Computed values

gaseous RuF3 was studied in PBE0-D3(BJ), where its shortest Ru-F distance (centre to ligand) equals 1.842 Å, its longest Ru-F distance (centre to ligand) equals 1.857 Å, its intrinsic atomic orbital charge on the central Ru equals 1.57 e and its Bader charge on the central Ru equals 1.77 e.

Within ωB97X-D3(BJ), gaseous RuF3(NH2)⁺ (doublet, cation of: amidotrifluororuthenium) is found to have a shortest Ru-F distance (center to ligand) of 1.773 Å, a longest Ru-F distance (center to ligand) of 1.805 Å, a Ru-N distance of 1.762 Å, a smallest F-Ru-F angle of 101 degrees, a largest F-Ru-F angle of 135 degrees and a smallest F-Ru-N angle of 89 degrees.